According to r2SCANh, Er [P63/mmc] (remark: 4f moments left out) has a spin moment of Er of 0.40 μB. In experiments on Er (P63/mmc), the ordered moment is 9 μB (hcp, for Er, neutron diffraction).